Simulation summary

With PW6B95-D3(BJ)//ωB97X-D3(BJ), we obtain for the gas-phase abstraction In(CH3)3 + F → In(CH2)(CH3)2 + HF a reaction enthalpy at 298 K of -140.7 kJ/mol.

Calculations on Ti(CH3)2I2 + Al(CH3)3 → Ti(CH3)3I + Al(CH3)2I (gas-phase ligand exchange) with transition-state theory with Eckart tunneling on ωB97M-V//ωB97X-D3(BJ) (remark: not checked against measurements; a lower saddle may exist; part of the path wasn't followed, so the barrier may be higher) yield a log10 of the rate constant in cm³ molecule⁻¹ s⁻¹ (100 °C, high-pressure limit) of -18.9, a log10 of the rate constant in cm³ molecule⁻¹ s⁻¹ (200 °C, high-pressure limit) of -18.2, a log10 of the rate constant in cm³ molecule⁻¹ s⁻¹ (300 °C, high-pressure limit) of -17.7 and a log10 of the rate constant in cm³ molecule⁻¹ s⁻¹ (400 °C, high-pressure limit) of -17.4.

With r2SCAN+rVV10, we obtain for the Wulff shape of tetragonal (P42/nmc) HfO2 (indexed on the primitive cell, with water at a chemical potential of -1.0 eV from a free molecule's energy at 0 K, built from the faces (001), (100), (101), (110), (112)) (remark: not checked against measurements) an area share of the (101) faces of 24 %, an area share of the (001) faces of 0.0 % and an area share of the (112) faces of 40 %.

Calculations on a free-standing ZrO2 slab (parent phase: polar orthorhombic Pca21, orientation: (001), cation layers: 6) (Ps ∥ c, 1×2, 2 OH⁻ added on the face the polarization points toward and 2 H⁺ on the opposite face, 1 Al for Zr with 1 F for O per 53 Å² cell, dopants in the middle of the film) with r2SCAN+rVV10 (remark: not checked against measurements) yield a mean change on doping in the bond vectors of cation layer 1 (counted from the polarization's positive face) of 0.02 Å, a mean change on doping in the bond vectors of cation layer 2 (counted from the polarization's positive face) of 0.02 Å, a mean change on doping in the bond vectors of cation layer 3 (counted from the polarization's positive face) of 0.06 Å, a mean change on doping in the bond vectors of cation layer 4 (counted from the polarization's positive face) of 0.34 Å, a mean change on doping in the bond vectors of cation layer 5 (counted from the polarization's positive face) of 0.54 Å and a mean change on doping in the bond vectors of cation layer 6 (counted from the polarization's positive face) of 0.61 Å.

With r2SCAN+rVV10 on r2SCAN geometries, we obtain for the recoil ejection of H from the surface of Si0.5Ge0.5(100)(2×1) with one H at each end of every dimer, after taking up 0.8 × 10¹⁴ HCl/cm² (H recoil perpendicular to and away from the surface, site 0.41 Å below the outermost atom, 1 H–Ge surface bond, cell area 1.22 nm², 0 K) (remark: not checked against measurements) a frozen-atom removal energy (to take neutral H far away with every atom frozen) of 3.19 eV.

With r2SCAN+rVV10, we obtain for a Cl atom (in Cl3Hf; bonded to Hf; Cl-Hf 2.37 Å) of the adsorbed product of the step HfCl4 → HfCl3* + Cl* on siloxane-bridged bare (0001) termination of α-quartz SiO2 (areal coverage of 0.70 per square nanometer) (remark: the product may have lower forms) a height above the adsorbate-free surface's top heavy atom of 2.7 Å.

Calculations on the encounter complex in the gas-phase protolytic reaction of PtCl2(CO)2 with H2O2 yielding Pt(OOH)Cl(CO)2 and HCl (S = 0) with r2SCAN-D4//ωB97X-D3(BJ) (remark: not checked against measurements) yield an enthalpy at 298 K relative to the separated reactants of -26.7 kJ/mol.

With HSE06 on r2SCAN geometries, we obtain for an O atom (bonded to 3 In; 3.33 Å from the defect) at an O vacancy holding two H (charge 0; as two H on metals; the missing O was bonded to 3 In and 1 Zn; nearest metals In at 1.7 Å, Zn at 2.3 Å, In at 2.4 Å, In at 2.7 Å and In at 3.6 Å) in a-In-Zn-O (cation ratio In:Zn = 1:3) (remark: such values missed their lab check; a learned potential made the glass) a quadrupole coupling C_Q of ¹⁷O of 5.06 MHz.